First-principles data

| formula | space group | system | functional | remark | net μ_spin per cell [μB] | largest single-site spin moment (m_max) [μB] |
|---|---|---|---|---|---|---|
| ZnGa2Se4 | I-4 | In substituting for Zn, under +3% of biaxial strain in the (001) plane, 1 in 5 | r2SCAN | doubtful | 0.250 | 0.046 |